Computed values

Si, substitutional tin paired with substitutional selenium (Sn(Si)–Se(Si)), charge +1, spin 1/2, about C3v symmetry, nucleus: Se with 3 Si at 2.51 Å and 1 Sn at 2.71 Å, part of the defect, 2.51 Å from the atom with the most spin / PBEsol on HSE06 geometries (remark: probably depends on the cell's size; the isotropic part lacks core polarization; in a test radical the isotropic part was over 25% off the all-electron value) / Fermi contact hyperfine parameter a of ⁷⁷Se: 1295 MHz / uniaxial hyperfine parameter (A∥ − A_iso)/2 of selenium-77: 2.76 MHz